Simulation summary

[GGA-PBEsol] YSc2Al2N5 (C2/m, no. 12): volume = 10.8 Å³ per atom
[r²SCAN] KTaO3 (Pm-3m), As substituting for Ta, 25% As (remark: doubtful: two programs disagree under PBEsol): extinction coefficient at 193 nm = 1.448
[mBEEF] SrMoWS6 (C2) (remark: doubtful: it includes the strain energy of another functional's geometry): energy of mixing from SrW2S6 and SrMo2S6 in the C2/m structure = -2.921 meV/atom
[r2SCAN+rVV10] 2H-tungsten telluride, point defect Ca_W, 1/8 substitution: substitution energy = 0.07 eV
[GGA-PBEsol] CuZn2P2O8 (P-1), (001) surface, 12.3 Å film: largest spin moment on one atom = 0.613 μB
[GGA-PBEsol] Sc3MnAl3Si2 (P31m, no. 157), point defect Sb_Si, 1/6 substitution (remark: not the ground state): substitution energy = 0.51 eV
[r²SCAN] ZnInF6 (R-3, no. 148): formation energy = -2.29 eV per atom
[GGA-PBEsol] (010) ZnSnAsSb surface (Cc, no. 9), film 4.3 angstroms in thickness: electron affinity = 4.26 eV
[PBEsol+U] InNiO3 (R3c, no. 161): largest spin moment on one atom = 1.223 μB
[N12] ZrAuAl (F-43m, no. 216): shear modulus (Hill average) = 49.51 GPa, Young's modulus (Hill average) = 131.2 GPa, elastic constant C11 = 184.3 GPa, elastic constant C12 = 94.81 GPa, elastic constant C44 = 52.96 GPa, Poisson's ratio (Hill average) = 0.325
[GGA-PBEsol] LiLa2CuO2S2 (P-4m2, no. 115): lattice constant a = 3.956 Å, lattice constant c = 8.422 Å
[v2-sregTM] (10-10) Mg3Y3AuCu2 surface (P-62m, no. 189), film 6.4 angstroms in thickness: calculated band gap = 0.00 eV
[optB88-vdW] HfTa2Nb2 (R-3m, no. 166), neutral point defect Ta_Hf, 35-atom cell, chemical potentials of the pure elements (remark: doubtful: it includes the strain energy of another functional's geometry): formation energy = -0.13 eV
[PET-OMAD-S (machine-learned potential)] (100) Y2HfGa2 surface (P4/mbm, no. 127), film 18.2 angstroms in thickness: surface energy = 1.47 J/m²
[HSE06+D3(BJ)] BiSbSSe2 (Pm, no. 6): calculated band gap = 0.83 eV
[r²SCAN] La2Ag3GaAl4 (P-4m2, no. 115), neutral point defect V_La, 30-atom cell, chemical potentials of the pure elements: formation energy = 4.26 eV
[r²SCAN] W5MoN6 (P3m1), neutral W vacancy (site 5 of 5), 48-atom cell, from the pure elements: formation energy = 1.32 eV
[DFT-LDA] SrLa2ZrO6 (R3) (remark: doubtful: it includes the strain energy of another functional's geometry): formation energy = -3.64 eV per atom
[HSE] Hf5NbFe4 (P4/mmm), (101) surface, 9.2 Å film: density of states within about 0.2 eV of the Fermi level = 0.503 states/eV per atom, spin polarisation near the Fermi level = -4.85 %, largest spin moment on one atom = 3.104 μB
[Tersoff (force field)] Si3C (Cmcm, no. 63) (remark: doubtful: it relaxed to a cell whose proportions differ from the given one's by over 8%): volume = 14.3 Å³ per atom
[HSE] La3Cu2Al3 (P2_1/m, no. 11), point defect Zn_Cu, 1/8 substitution: density of states within about 0.4 eV of the Fermi level = 0.569 states/eV per atom
[r²SCAN] (110) SrY4In5 surface (P4/mmm, no. 123), film 10.6 angstroms in thickness: work function = 3.48 eV
[MACE-MPA-0 (machine-learned potential)] Si4C (Imm2, no. 44), neutral point defect V_Si (site 3 of 5), 30-atom simulation cell, C-rich chemical potentials (remark: doubtful: it relaxed to a cell whose proportions differ from the given one's by over 8%): formation energy = 0.65 eV
[HSEsol] anti-ReO3 cuprous nitride: calculated widest gap near the Fermi level = 0.814 eV, calculated gap between filled and empty levels = 0.814 eV; vs observed: optical gap 1.92 eV (anti-ReO3, UV-vis absorption)